Relaxed structures from a DFT study of these cases:
- C on O's site with added H near the interface of amorphous HfO2 on amorphous InGaZn4O7
- C on O's site near the interface of amorphous HfO2 on amorphous InGaZn4O7

They can include metastable forms and reference structures, such as a clean host or a free molecule. Learned potentials proposed many of the starting structures, and made any amorphous part.

A periodic cell (CGa11Hf40In11O156Zn44, charge +5, net moment 1 μB), relaxed in r2SCAN:
263
Lattice="11 0 0 0 11 0 0 0 26.5684" pbc="T T T"
O 4.432 8.568 0.139
O 2.96 6.478 0.631
O 10.969 7.211 0.569
In 1.385 2.631 0.903
O 9.727 9.57 0.855
O 6.742 9.007 1.026
Zn 7.349 7.155 1.145
O 1.932 10.039 1.102
Zn 0.089 10.877 1.209
O 6.166 5.614 1.308
Zn 5.851 1.864 1.526
O 1.233 4.577 1.509
Zn 2.919 8.382 1.458
O 5.191 0.027 1.571
In 7.98 10.54 1.652
Zn 4.394 5.987 2.004
Zn 3.329 0.136 2.14
O 10.797 1.632 2.081
Zn 10.127 7.91 2.222
O 7.752 1.496 2.255
O 2.561 1.884 2.478
O 5.277 3.367 2.552
O 8.821 4.169 2.713
Zn 6.851 4.427 2.747
Zn 5.542 9.141 2.651
Ga 9.219 2.412 2.836
O 8.381 7.297 2.819
O 4.209 7.813 2.878
Zn 1.403 5.22 3.283
O 3.387 5.453 3.64
O 7.027 10.015 3.64
O 0.029 6.521 3.682
Zn 0.921 1.883 3.765
In 3.664 3.249 3.781
O 10.251 9.204 3.891
O 3.922 10.559 3.964
In 8.962 5.743 4.175
Zn 5.706 0.257 4.412
O 9.873 1.886 4.55
O 1.654 3.555 4.464
O 2.134 8.348 4.537
Ga 3.578 7.071 4.615
Zn 8.177 8.752 4.565
O 7.002 4.905 4.668
Zn 10.107 10.954 4.73
Ga 0.348 7.962 4.796
O 4.973 2.073 5.027
O 1.22 0.308 5.074
Ga 2.677 10.027 5.153
Zn 6.312 3.374 5.527
O 8.2 7.21 5.724
O 4.989 7.384 5.742
O 9.961 4.955 5.903
Zn 0.952 4.686 5.961
Zn 9.478 3.066 6.145
O 8.819 10.35 6.062
Zn 6.454 6.142 6.164
O 2.285 6.067 6.341
O 5.916 10.84 6.408
Ga 1.119 1.339 6.645
O 0.017 7.923 6.593
O 7.686 2.403 6.749
Zn 4.604 1.34 6.778
Zn 5.297 8.973 6.789
Ga 7.625 0.486 6.889
O 0.384 2.97 6.943
O 5.282 4.468 6.949
O 3.219 9.468 6.857
O 2.788 1.111 7.391
In 9.383 6.541 7.367
Zn 10.093 9.527 7.354
Zn 3.63 5.256 7.497
Zn 1.871 7.586 7.609
O 0.073 0.214 7.687
O 7.533 5.52 8.055
O 6.273 8.299 8.426
Ga 2.565 10.409 8.395
In 6.517 3.62 8.487
O 5.127 1.997 8.562
O 7.69 0.212 8.688
Zn 0.59 3.852 8.731
O 10.656 5.559 8.751
O 9.348 8.356 8.774
O 3.462 6.83 8.894
O 1.44 9.011 8.917
O 2.551 4.083 8.983
Zn 3.245 2.287 9.241
Ga 0.119 0.861 9.418
Zn 5.729 0.447 9.491
Zn 4.55 8.319 9.477
O 4.113 10.209 9.555
In 6.623 6.424 9.706
O 1.938 0.729 9.783
O 10.605 2.548 9.788
In 7.682 9.302 9.794
O 5.307 4.799 10.22
Zn 8.3 1.26 10.342
In 10.852 8.916 10.332
O 7.322 3.008 10.414
O 10.016 10.842 10.437
In 3.275 5.468 10.48
Ga 10.223 5.866 10.477
O 8.36 6.052 10.923
O 5.917 8.005 10.971
O 6.835 10.914 10.984
O 3.938 1.907 11.209
O 0.418 7.088 11.158
In 3.136 10.879 11.359
Zn 5.543 3.172 11.518
O 8.882 8.829 11.547
Zn 8.399 4.145 11.588
Zn 10.771 2.559 11.74
O 10.376 4.48 11.714
O 1.499 9.739 11.992
O 9.102 1.618 12.21
O 2.226 4.631 12.163
O 3.651 6.921 12.173
Zn 1.935 7.88 12.21
Zn 2.605 2.749 12.289
Zn 8.332 7.299 12.522
Zn 9.205 10.527 12.477
Ga 5.076 8.023 12.671
O 4.532 9.931 12.775
Zn 6.202 10.915 12.768
O 1.03 1.683 12.92
O 6.088 1.904 13.141
Zn 0.475 5.411 13.069
O 5.015 4.215 13.314
Ga 7.924 2.013 13.526
O 6.601 7.203 13.543
O 8.069 4 13.562
Zn 3.446 5.361 13.561
Zn 0.872 10.68 13.715
O 9.587 6.467 13.816
O 7.783 0.004 13.908
Zn 6.503 5.19 13.892
O 1.352 7.05 13.859
O 10.113 9.831 14.126
O 3.072 2.618 14.254
Zn 10.637 8.015 14.385
O 10.905 4.047 14.612
O 4.491 8.108 14.715
Hf 4.961 2.495 14.768
Zn 4.041 10.12 14.762
Hf 1.181 2.518 14.92
O 2.138 9.694 14.955
Hf 9.241 5.067 15.189
O 3.071 5.671 15.459
Hf 2.53 7.645 15.494
O 0.729 0.77 15.579
Hf 6.446 7.668 15.635
O 4.57 0.688 15.737
C 8.006 2.21 15.685
O 7.196 5.671 15.717
Hf 8.528 10.159 15.707
O 8.47 8.108 15.837
O 9.057 1.378 15.887
O 6.779 1.749 15.928
O 6.442 9.687 16.042
O 5.093 3.865 16.202
O 0.624 7.88 16.194
O 8.271 3.414 16.265
O 1.934 3.2 16.695
O 10.089 9.797 16.922
Hf 1.211 10.254 16.918
O 9.699 5.739 17.025
Hf 3.379 4.562 17.143
O 5.424 6.906 17.197
O 2.899 8.764 17.222
Hf 5.823 0.229 17.33
Hf 10.165 7.692 17.507
Hf 6.665 4.733 17.614
O 7.863 0.1 17.735
O 2.284 0.603 17.879
Hf 9.022 1.979 17.98
O 10.703 0.785 18.196
O 2.866 6.216 18.205
O 10.432 3.378 18.264
Hf 1.222 2.157 18.456
Hf 4.192 7.837 18.473
O 4.956 4.489 18.605
O 5 9.862 18.606
O 7.437 3.105 18.655
O 8.681 8.459 18.715
O 0.419 9.144 18.763
O 7.764 5.858 18.875
O 5.144 1.555 18.955
O 2.512 3.786 19.079
O 0.147 6.553 19.065
Hf 9.68 5.061 19.281
Hf 9.598 10.274 19.272
O 8.869 1.127 19.897
O 5.686 7.473 19.888
Hf 1.895 5.651 20.016
Hf 4.289 3.28 20.127
Hf 4.517 0.027 20.259
Hf 7.74 7.644 20.297
O 2.563 10.476 20.323
O 2.955 7.609 20.361
O 0.991 1.937 20.453
O 0.298 4.559 20.563
Hf 1.317 8.955 20.552
Hf 7.379 2.244 20.721
O 8.963 3.632 20.686
O 9.091 6.373 21.01
O 8.688 9.423 20.991
O 10.971 10.477 20.956
O 6.34 0.503 21.188
O 3.616 1.643 21.231
O 5.942 3.624 21.175
O 3.5 4.928 21.196
Hf 10.61 2.958 21.598
Hf 4.815 7.522 21.724
O 4.7 9.587 21.761
Hf 1.807 0.703 21.913
O 0.022 8.062 22.036
O 6.797 8.234 22.182
O 1.403 6.051 22.297
O 5.921 6.034 22.561
O 1.888 9.63 22.585
O 7.66 2.506 22.721
Hf 9.919 9.869 22.677
O 10.908 1.214 22.815
O 1.665 3.133 22.85
Hf 10.087 6.181 22.761
Hf 6.37 10.244 22.811
Hf 2.802 4.689 23.122
Hf 6.486 4.202 23.155
O 10.368 4.161 23.184
O 3.599 7.28 23.328
O 8.261 10.833 23.412
Hf 1.587 7.83 23.484
O 8.252 5.51 23.639
O 9.037 8.099 23.636
O 4.559 3.615 23.672
O 2.281 0.876 23.96
O 5.717 0.687 24.138
Hf 7.148 7.222 24.097
O 5.997 8.947 24.516
O 0 9.633 24.55
Hf 0.573 2.352 24.555
O 0.047 6.781 24.594
Hf 7.77 1.475 24.666
Hf 4.071 1.975 24.918
Zn 9.206 4.101 24.919
O 2.469 5.677 24.857
O 9.588 2.048 24.99
O 7.244 3.527 25.047
O 5.676 6.065 25.153
O 2.277 8.455 25.269
Hf 3.965 7.108 25.461
Hf 1.945 10.447 25.461
O 2.4 2.921 25.602
Hf 9.927 8.226 25.679
O 0.032 4.062 25.759
O 3.788 0.129 25.867
O 8.18 7.3 25.916
O 7.355 0.295 26.248
O 0.756 0.951 26.172
Hf 5.593 10.151 26.202
Zn 5.989 4.419 26.339
O 5.165 2.624 26.389
Hf 1.092 5.699 26.414

A periodic cell (CGa11Hf40In11O156Zn44, charge +6), relaxed in r2SCAN:
263
Lattice="11 0 0 0 11 0 0 0 26.5684" pbc="T T T"
O 4.421 8.551 0.183
O 10.973 7.177 0.585
O 2.957 6.446 0.652
In 1.415 2.585 0.946
O 9.733 9.539 0.876
O 6.739 8.98 1.064
O 1.939 10 1.134
Zn 7.357 7.132 1.173
O 6.174 5.594 1.319
Zn 0.096 10.836 1.255
O 1.199 4.534 1.511
Zn 2.923 8.341 1.521
O 5.215 0.018 1.602
Zn 5.869 1.854 1.566
In 7.989 10.509 1.684
Zn 4.406 5.954 2.03
O 10.812 1.599 2.104
Zn 3.348 0.1 2.163
Zn 10.137 7.878 2.24
O 7.769 1.471 2.272
O 2.586 1.847 2.51
O 5.291 3.361 2.577
O 8.839 4.146 2.722
Zn 5.554 9.084 2.707
Zn 6.873 4.414 2.754
O 8.389 7.275 2.836
Ga 9.233 2.389 2.851
O 4.219 7.764 2.916
Zn 1.404 5.189 3.28
O 3.382 5.415 3.646
O 0.038 6.497 3.687
O 7.036 9.989 3.66
Zn 0.931 1.857 3.785
In 3.674 3.229 3.801
O 10.266 9.183 3.889
O 3.943 10.512 3.974
In 8.979 5.721 4.186
Zn 5.714 0.238 4.415
O 1.658 3.53 4.473
O 2.139 8.321 4.527
O 9.885 1.862 4.564
Zn 8.195 8.734 4.583
O 7.021 4.892 4.672
Ga 3.559 7.012 4.666
Zn 10.128 10.93 4.732
Ga 0.358 7.94 4.797
O 4.987 2.044 5.027
O 1.234 0.28 5.074
Ga 2.684 9.993 5.152
Zn 6.32 3.356 5.5
O 8.218 7.19 5.731
O 4.996 7.355 5.757
O 9.983 4.938 5.913
Zn 0.973 4.672 5.962
O 8.829 10.318 6.049
Zn 9.498 3.051 6.148
Zn 6.468 6.127 6.166
O 2.326 6.062 6.31
O 5.918 10.818 6.415
Ga 1.132 1.323 6.637
O 0.04 7.901 6.597
O 7.696 2.385 6.732
Zn 4.616 1.33 6.78
Zn 5.304 8.95 6.784
Ga 7.638 0.466 6.859
O 0.402 2.955 6.949
O 5.286 4.439 6.934
O 3.21 9.43 6.86
Zn 10.107 9.504 7.345
O 2.801 1.089 7.38
In 9.396 6.523 7.369
Zn 3.647 5.239 7.506
Zn 1.901 7.586 7.594
O 0.078 0.195 7.667
O 7.533 5.511 8.045
In 6.552 3.594 8.437
O 6.278 8.282 8.429
Ga 2.559 10.391 8.385
O 5.129 1.992 8.569
O 7.706 0.195 8.654
Zn 0.588 3.841 8.734
O 10.663 5.55 8.758
O 9.361 8.332 8.767
O 3.476 6.816 8.896
O 1.454 8.986 8.929
O 2.55 4.086 8.973
Zn 3.228 2.281 9.218
Zn 5.735 0.403 9.425
Ga 0.107 0.849 9.395
Zn 4.557 8.31 9.479
O 4.11 10.198 9.546
In 6.612 6.399 9.698
O 1.922 0.712 9.755
O 10.602 2.535 9.785
In 7.701 9.285 9.767
O 5.292 4.785 10.24
Zn 8.291 1.259 10.275
In 10.858 8.899 10.322
O 7.346 3.02 10.36
O 10.013 10.816 10.402
In 3.269 5.462 10.484
Ga 10.215 5.858 10.477
O 8.351 6.05 10.92
O 6.831 10.888 10.93
O 5.922 7.984 10.977
O 3.847 1.932 11.196
O 0.415 7.073 11.183
In 3.119 10.886 11.331
Zn 5.522 3.126 11.404
O 8.889 8.827 11.539
Zn 8.387 4.141 11.589
Zn 10.716 2.552 11.736
O 10.373 4.48 11.719
O 1.479 9.765 11.993
O 9.05 1.576 12.141
O 2.227 4.655 12.175
O 3.642 6.943 12.191
Zn 1.942 7.914 12.191
Zn 2.533 2.758 12.307
Zn 9.188 10.533 12.434
Zn 8.293 7.312 12.493
Ga 5.08 8.031 12.666
Zn 6.14 10.92 12.678
O 4.493 9.926 12.759
O 0.95 1.707 12.975
O 6.004 1.921 12.972
Zn 0.499 5.464 13.03
Ga 7.84 1.925 13.441
O 4.994 4.288 13.358
O 8.099 4.004 13.56
Zn 3.416 5.417 13.582
O 6.596 7.217 13.561
Zn 0.875 10.744 13.7
O 9.585 6.554 13.803
Zn 6.555 5.196 13.864
O 1.35 7.133 13.87
O 7.682 10.97 13.88
O 10.107 9.921 14.123
O 2.999 2.621 14.273
Zn 10.646 8.099 14.343
O 10.979 4.215 14.62
Hf 4.918 2.627 14.664
O 4.52 8.172 14.746
Zn 4.092 10.196 14.751
Hf 1.09 2.567 14.956
O 2.184 9.83 14.96
O 9.151 1.977 15.13
Hf 9.282 5.173 15.16
O 6.988 2.324 15.292
O 3.064 5.746 15.489
Hf 2.556 7.72 15.472
O 0.624 0.84 15.696
O 4.777 0.764 15.696
C 8.168 2.571 15.667
O 7.225 5.665 15.725
Hf 6.461 7.667 15.655
Hf 8.52 10.207 15.656
O 8.502 8.168 15.826
O 5.043 3.85 16.244
O 0.633 8.086 16.18
O 6.476 9.649 16.19
O 8.376 3.505 16.539
O 1.934 3.215 16.7
Hf 1.199 10.269 16.886
O 9.793 5.865 16.98
O 10.02 9.946 16.992
O 7.803 0.655 17.112
Hf 3.349 4.587 17.157
O 5.444 6.875 17.213
O 2.951 8.778 17.212
Hf 5.805 0.253 17.345
Hf 10.164 7.808 17.487
Hf 6.607 4.763 17.656
O 2.224 0.613 17.891
O 10.482 3.466 18.125
O 2.855 6.238 18.244
Hf 8.951 2.103 18.26
O 10.574 0.897 18.466
Hf 1.188 2.19 18.46
Hf 4.207 7.829 18.48
O 4.899 4.528 18.646
O 5.048 9.857 18.642
O 7.229 3.124 18.731
O 8.663 8.5 18.733
O 7.836 5.849 18.827
O 0.449 9.174 18.756
O 5.098 1.527 18.988
O 2.495 3.787 19.092
O 0.164 6.623 19.069
Hf 9.789 5.126 19.163
Hf 9.636 10.249 19.401
O 8.29 0.725 19.668
O 5.709 7.437 19.896
Hf 4.269 3.251 20.13
Hf 1.92 5.645 20.054
O 9.148 3.085 20.322
Hf 7.755 7.6 20.315
O 2.553 10.457 20.331
Hf 4.501 10.993 20.298
O 2.969 7.609 20.381
O 1.063 1.95 20.486
O 0.279 4.565 20.515
Hf 1.329 8.926 20.561
Hf 7.287 2.161 20.784
O 9.063 6.244 21
O 10.962 10.474 21.004
O 8.739 9.306 21.063
O 5.909 3.573 21.222
O 3.506 4.913 21.212
O 6.234 0.504 21.326
O 3.609 1.62 21.272
Hf 10.693 2.953 21.622
Hf 4.816 7.474 21.733
O 4.684 9.533 21.788
Hf 1.823 0.672 21.944
O 0.019 8.034 22.042
O 6.791 8.193 22.21
O 1.411 6.03 22.291
O 5.91 5.991 22.576
O 1.884 9.594 22.583
O 7.723 2.54 22.709
Hf 9.915 9.823 22.739
O 10.929 1.222 22.827
Hf 10.051 6.199 22.778
O 1.638 3.159 22.912
Hf 6.324 10.19 22.881
O 10.282 4.203 23.106
Hf 6.472 4.18 23.192
Hf 2.819 4.688 23.153
O 3.602 7.23 23.339
O 8.239 10.81 23.405
Hf 1.594 7.794 23.494
O 4.549 3.589 23.708
O 8.224 5.504 23.675
O 9.031 8.076 23.666
O 2.286 0.842 23.99
Hf 7.129 7.194 24.139
O 5.72 0.669 24.194
Hf 0.589 2.295 24.606
O 0.054 6.766 24.606
O 5.959 8.911 24.561
O 0.001 9.61 24.58
Hf 7.774 1.437 24.693
Zn 9.211 4.07 24.894
O 2.471 5.663 24.879
Hf 4.081 1.954 24.963
O 9.596 2.015 24.994
O 7.247 3.486 25.06
O 5.669 6.032 25.172
O 2.294 8.434 25.269
Hf 3.964 7.095 25.497
Hf 1.963 10.413 25.513
O 2.407 2.886 25.652
O 0.038 4.046 25.704
Hf 9.931 8.198 25.715
O 3.79 0.113 25.916
O 8.176 7.286 25.941
O 0.76 0.913 26.208
O 7.385 0.25 26.262
Hf 5.596 10.131 26.264
O 5.179 2.603 26.425
Zn 6 4.391 26.365
Hf 1.088 5.662 26.424

A periodic cell (CGa11Hf40In11O156Zn44, charge +4), relaxed in r2SCAN:
263
Lattice="11 0 0 0 11 0 0 0 26.5684" pbc="T T T"
O 4.408 8.652 0.12
O 10.989 7.199 0.55
O 2.977 6.511 0.627
O 9.719 9.556 0.833
In 1.386 2.621 0.88
O 6.78 9.004 0.92
Zn 7.348 7.14 1.122
O 1.92 10.061 1.101
Zn 0.065 10.889 1.153
O 6.175 5.592 1.293
Zn 2.903 8.404 1.424
O 5.214 0.029 1.538
Zn 5.86 1.875 1.463
O 1.286 4.572 1.503
In 7.975 10.554 1.601
Zn 4.394 5.959 1.954
Zn 3.346 0.148 2.097
O 10.793 1.633 2.066
Zn 10.134 7.913 2.193
O 7.744 1.498 2.259
O 2.558 1.882 2.47
O 5.258 3.359 2.514
Zn 5.564 9.165 2.524
O 8.818 4.162 2.706
Zn 6.843 4.406 2.727
Ga 9.219 2.405 2.823
O 8.386 7.298 2.804
O 4.252 7.827 2.808
Zn 1.42 5.217 3.284
O 3.402 5.475 3.636
O 7.034 9.998 3.589
Zn 0.927 1.877 3.744
O 0.033 6.502 3.673
In 3.665 3.245 3.764
O 10.279 9.184 3.87
O 3.921 10.557 3.929
In 8.954 5.735 4.158
Zn 5.71 0.235 4.371
O 9.879 1.874 4.535
O 1.659 3.55 4.464
Ga 3.67 7.137 4.502
O 2.164 8.329 4.53
Zn 8.175 8.726 4.51
O 6.984 4.897 4.65
Zn 10.116 10.938 4.688
Ga 0.372 7.94 4.779
O 4.973 2.066 5.007
O 1.224 0.303 5.059
Ga 2.685 10.029 5.127
Zn 6.302 3.369 5.521
O 8.189 7.202 5.706
O 4.997 7.388 5.722
O 9.932 4.934 5.892
Zn 0.917 4.647 5.971
O 8.828 10.352 6.025
Zn 9.463 3.046 6.13
Zn 6.449 6.133 6.154
O 5.927 10.837 6.376
O 2.193 5.991 6.473
Ga 1.117 1.325 6.632
O 0.003 7.91 6.567
O 7.676 2.398 6.735
Zn 4.596 1.318 6.75
Zn 5.291 8.977 6.781
O 3.262 9.521 6.825
Ga 7.632 0.481 6.857
O 0.353 2.94 6.953
O 5.279 4.47 6.954
Zn 10.084 9.518 7.314
O 2.785 1.13 7.388
In 9.375 6.53 7.351
Zn 3.617 5.227 7.515
O 0.106 0.174 7.682
Zn 1.784 7.484 7.678
O 7.534 5.508 8.057
O 6.271 8.286 8.412
Ga 2.564 10.39 8.368
O 5.129 1.986 8.538
In 6.512 3.612 8.489
O 7.718 0.199 8.653
Zn 0.59 3.834 8.742
O 10.676 5.56 8.732
O 9.362 8.347 8.735
O 3.485 6.798 8.941
O 1.459 8.975 8.903
O 2.548 4.055 9.028
Zn 3.251 2.264 9.239
Zn 5.741 0.425 9.435
Ga 0.127 0.841 9.406
Zn 4.557 8.304 9.481
O 4.12 10.195 9.528
In 6.629 6.418 9.71
O 1.945 0.704 9.772
O 10.589 2.518 9.786
In 7.695 9.285 9.759
O 5.336 4.777 10.249
Zn 8.297 1.249 10.334
In 10.866 8.895 10.322
O 7.335 2.994 10.412
O 10.023 10.828 10.429
In 3.303 5.436 10.516
Ga 10.256 5.865 10.466
O 8.39 6.069 10.896
O 6.828 10.905 10.931
O 5.944 8.007 10.973
O 0.478 7.067 11.136
O 3.958 1.891 11.218
In 3.162 10.864 11.338
Zn 8.408 4.185 11.532
O 8.916 8.761 11.47
Zn 5.565 3.141 11.558
Zn 10.741 2.519 11.744
O 10.401 4.457 11.678
O 1.531 9.724 11.967
O 2.265 4.609 12.201
O 3.719 6.912 12.218
Zn 1.995 7.874 12.189
O 9.062 1.556 12.252
Zn 2.65 2.724 12.339
Zn 9.151 10.477 12.401
Zn 8.364 7.29 12.541
Ga 5.129 8.049 12.686
Zn 6.189 10.934 12.718
O 4.509 9.923 12.783
O 1.035 1.688 12.919
Zn 0.487 5.385 13.068
O 6.142 1.874 13.187
O 5.029 4.173 13.363
Ga 7.971 2.209 13.548
O 8.074 4.13 13.496
Zn 3.476 5.362 13.592
O 6.621 7.219 13.591
Zn 0.919 10.692 13.686
O 9.636 6.438 13.802
O 1.445 7.042 13.838
O 7.676 10.425 13.772
Zn 6.486 5.229 13.894
O 10.213 9.734 13.977
O 3.111 2.533 14.31
Zn 10.743 7.931 14.375
O 10.96 4.098 14.6
O 4.553 8.184 14.823
Zn 4.024 10.145 14.786
Hf 1.204 2.537 14.927
Hf 5.022 2.468 14.851
O 2.113 9.693 14.988
Hf 9.249 5.063 15.243
Hf 8.689 9.971 15.439
C 8.068 2.017 15.482
O 3.096 5.69 15.481
Hf 2.523 7.651 15.534
O 0.712 0.8 15.578
Hf 6.463 7.695 15.709
O 4.629 0.645 15.805
O 7.161 5.615 15.762
O 8.523 7.961 15.864
O 8.889 0.999 15.974
O 6.8 1.84 16.035
O 8.644 3.201 16.078
O 0.625 7.678 16.216
O 5.024 3.875 16.263
O 6.672 9.694 16.309
O 1.856 3.235 16.736
O 10.186 9.743 16.757
Hf 1.21 10.3 16.953
O 9.643 5.719 17.101
Hf 3.308 4.584 17.172
O 5.405 6.918 17.244
O 2.84 8.803 17.267
Hf 5.926 0.246 17.405
Hf 10.143 7.731 17.538
Hf 6.548 4.877 17.666
Hf 8.991 2.033 17.839
O 2.232 0.673 17.928
O 10.616 0.816 18.206
O 2.814 6.243 18.227
O 7.766 0.433 18.419
O 10.388 3.396 18.433
Hf 1.148 2.207 18.512
Hf 4.121 7.862 18.521
O 7.519 3.294 18.55
O 4.86 4.521 18.645
O 4.949 9.922 18.622
O 8.688 8.618 18.751
O 0.343 9.218 18.782
O 7.672 6.031 18.883
O 5.235 1.639 19.096
O 2.401 3.829 19.146
O 0.116 6.568 19.115
Hf 9.513 5.097 19.314
Hf 9.54 10.417 19.437
O 5.633 7.538 19.896
Hf 1.793 5.651 20.072
Hf 4.226 3.304 20.172
Hf 4.492 0.027 20.307
O 9.144 1.389 20.287
Hf 7.703 7.744 20.291
O 2.53 10.466 20.338
O 2.898 7.614 20.367
O 0.933 2.004 20.511
Hf 7.266 2.178 20.519
Hf 1.258 8.946 20.565
O 8.696 3.833 20.756
O 0.056 4.663 20.773
O 9.053 6.484 20.981
O 10.953 10.487 21.003
O 5.926 3.607 21.122
O 8.583 9.553 21.086
O 6.331 0.476 21.197
O 3.567 1.646 21.24
O 3.513 4.992 21.185
Hf 10.293 2.771 21.475
Hf 4.797 7.519 21.75
O 4.705 9.592 21.786
Hf 1.771 0.705 21.922
O 10.956 8.039 22.046
O 6.781 8.193 22.176
O 1.437 6.05 22.283
Hf 10.234 5.913 22.531
O 7.649 2.435 22.624
O 5.879 6.017 22.592
O 1.831 9.618 22.582
O 10.904 1.204 22.841
Hf 9.916 9.907 22.775
Hf 6.461 10.21 22.791
O 1.839 3.192 22.966
Hf 6.607 4.183 23.026
O 10.37 3.924 23.188
Hf 2.944 4.737 23.152
O 3.561 7.303 23.329
O 8.286 10.927 23.436
O 8.338 5.54 23.503
Hf 1.517 7.824 23.499
O 4.667 3.621 23.651
O 8.89 8.364 23.794
O 2.294 0.864 23.938
O 5.715 0.613 24.147
Hf 7.181 7.189 24.104
Hf 0.571 2.428 24.494
O 10.957 6.739 24.488
O 5.989 8.915 24.496
Hf 7.77 1.529 24.64
O 0.027 9.625 24.574
Hf 4.063 1.993 24.863
Zn 9.224 4.149 24.92
O 2.47 5.714 24.863
O 9.578 2.068 25.017
O 7.28 3.605 24.959
O 5.665 6.137 25.198
O 2.239 8.464 25.272
Hf 3.966 7.18 25.45
Hf 1.943 10.471 25.456
O 2.425 2.919 25.621
Hf 9.895 8.191 25.649
O 0.037 4.089 25.76
O 3.779 0.179 25.873
O 8.224 7.125 25.92
O 0.747 0.969 26.144
Hf 5.601 10.203 26.108
O 7.346 0.352 26.241
O 5.223 2.63 26.313
Zn 5.987 4.449 26.259
Hf 1.108 5.698 26.416
